First-principles data

r2SCAN+rVV10 gives Rb₂SnTe₂S in P1̄, #2 an energy spacing of the two uppermost valence bands of 0.02 eV.